Simulation summary

[r2SCAN+rVV10] CH₃EuO₇S in P4₁, #76: E_f = -1.68 eV/atom
[r²SCAN] CuRuO(AsO₄) in P1̄, #2: stiffness coefficient c11 = 228 GPa, stiffness coefficient c12 = 120 GPa, stiffness coefficient c13 = 94.7 GPa, stiffness coefficient c22 = 216 GPa, stiffness coefficient c23 = 105 GPa, stiffness coefficient c33 = 222 GPa
[r²SCAN] La₆Zn₅Si in Cmmm, #65: bandwidth of hyperbolic dispersion = 0.00 eV, average interband dielectric loss factor ε″ over the 800–2500 nm band = 39
[r²SCAN] Zr₃GeB in Cmcm, #63: modulus of rigidity = 71.6 GPa, modulus of elasticity = 182 GPa, Poisson's ratio (μ) = 0.27, calculated density = 6.48 g/cm³, B = 129 GPa, universal anisotropy = 1.6
[r2SCAN+rVV10] Y₂In₂SeS₃ in P3m1, #156: nearest-neighbour Y–S distance = 2.73 Å, nearest-neighbour Y–Se distance = 2.86 Å, nearest-neighbour In–S distance = 3.15 Å, nearest-neighbour In–Se distance = 3.18 Å
[r2SCAN+U+rVV10 shifted to the HSE06 gap] WICl₃ in C2/c, #15: calculated absorption onset energy minus bandgap = 0.38 eV, direct absorption onset at α = 10 μm⁻¹ = 1.95 eV, α_dir(589 nm) = 4.1 per μm, limiting efficiency of a 0.5-micrometre-thick solar cell based on the direct absorption spectrum = 20.9 %
[r2SCAN+rVV10] K5PaSe5 in C2/m: formation energy relative to the convex hull = 45 meV atom⁻¹, E_coh = 3.75 eV/atom, calculated density = 3.59 g/cm³, formation energy E_f calculated with spin–orbit coupling (SOC) = -1.486 eV/atom
[r2SCAN+rVV10] CsLiPuCl6 in P-31c: electron mass m* in the basal (ab) plane = 32 m_0
[r²SCAN] Sc₂Ru₃Si₄ in C2/c, #15: scandium 3d occupation number per atom = 1.9, band center ε_3d − EF of occupied Sc states = -2.43 eV, ruthenium 4d occupation number per atom = 7.5, band center ε_4d − EF of occupied Ru states = -2.93 eV, silicon 3p occupation number per atom = 2.8, band center ε_3p − EF of occupied Si states = -4.09 eV
[r²SCAN] In₆Ga₇ in R3̄m, #166: bandwidth of hyperbolic dispersion = 0.00 eV, average interband dielectric loss factor ε″ over the 800–2500 nm band = 107
[r²SCAN] EuHgPb in P63mc: electronic density of states N(EF) with SO coupling = 0.23 per eV per atom
[r²SCAN] Ca₃YGa₄ in P4/mmm, #123 (remark: metallic, and in good metals electrons carry most of the heat): Pugh's ratio B/G = 1.56, longitudinal wave velocity = 4.55 km/s, transverse sound velocity = 2.68 km/s, average sound velocity = 2.97 km/s, characteristic Debye temperature Θ = 307 K, minimum lattice contribution to the thermal conductivity = 0.67 W/m·K
[r2SCAN+rVV10 shifted to the HSE06 gap] C₆H₁₄Cl₂CuN₆O₄ in P2₁/c, #14: direct absorption onset at α = 1 μm⁻¹ = 4.13 eV, calculated absorption onset energy minus bandgap = 0.61 eV, direct absorption onset at α = 10 μm⁻¹ = 4.89 eV, α_dir(589 nm) = 0.00 per μm, limiting efficiency of a 0.5-micrometre-thick solar cell based on the direct absorption spectrum = 0.0 %
[r2SCAN+rVV10] BaPdZnSb₂ in P4/nmm, #129: interband part of Im ε(ω) at a photon energy of 3 eV = 17, interband part of Im ε(ω) at a photon energy of 5 eV = 8.4
[r²SCAN] Cu₃ZrSe₄ in P4̄3m, #215: mean Cu Bader volume = 15.6 Å3, mean Zr Bader volume = 13.7 Å3, mean Se Bader volume = 31.3 Å3
[HSE06] Sr2CrTaO6 in Fm-3m: calculated electronic band gap = 3.80 eV
[r2SCAN+rVV10] Fr2ZrI6 in Fm-3m: nearest-neighbour Zr–I distance = 2.87 Å, nearest-neighbour Fr–I distance = 4.13 Å
[r2SCAN+rVV10] Ge₃Te₂Se in Pmmn, #59: formation energy relative to the convex hull = 67 meV atom⁻¹, E_coh = 3.38 eV/atom, calculated density = 6.06 g/cm³, formation energy E_f calculated with spin–orbit coupling (SOC) = -0.054 eV/atom
[r2SCAN+rVV10] LiTl₂YBr₆ in P2₁/c, #14: avg. Bader charge (Li) = 0.92 e, avg. Bader charge (Tl) = 0.71 e, avg. Bader charge (Y) = 2.09 e, avg. Bader charge (Br) = -0.74 e
[r²SCAN] Sc₃Co₂In in P4/mmm, #123: volume per atom = 17.9 A^3/atom
[r²SCAN] LaPtSi in P213: avg. Bader charge (La) = 1.57 e, avg. Bader charge (Pt) = -2.11 e, avg. Bader charge (Si) = 0.54 e
[r²SCAN] K₅Eu₂Si₄O₁₃F in P2₁/m, #11: formation energy relative to the convex hull = 0.0 meV atom⁻¹, E_coh = 5.49 eV/atom, calculated density = 3.65 g/cm³
[r²SCAN] Mg₄Sb₂N in I4/mmm, #139: interband part of Im ε(ω) at a photon energy of 3 eV = 7.4, interband part of Im ε(ω) at a photon energy of 5 eV = 14
[r²SCAN] Y₄Rh₂Ga in R3̄m, #166: zz component of the Rh electric-field-gradient tensor in its principal axis system = -0.43 ×10²¹ V/m², asymmetry parameter of the electric field gradient at Rh = 0.00, zz component of the Ga electric-field-gradient tensor in its principal axis system = -0.41 ×10²¹ V/m², asymmetry parameter of the electric field gradient at Ga = 0.00, absolute value of eQV_zz/h at the gallium nucleus = 1.68 MHz, position of the highest-frequency peak in the gallium NQR spectrum = 0.841 MHz